First-principles data

MgZnSe2 (space group P-4m2, No. 115), tin atom occupying a zinc lattice site, an ordered alloy; r²SCAN+rVV10 with HSE06 band edges (remark: such peaks were too low in GaN); PL band maximum ħω_max for radiative capture of a VBM hole in charge state 0: 1.19 eV
MgZn3Se4 (space group P-43m), interstitial Au, an ordered alloy; r²SCAN with HSE06 band edges (remark: a lower state may be missing; such peaks were too low in GaN); PL band maximum ħω_max for radiative capture of a VBM hole in charge state -1: 1.87 eV